First-principles data

Na2BiSbO6 (space group R3); AM05; me* 0.43 mₑ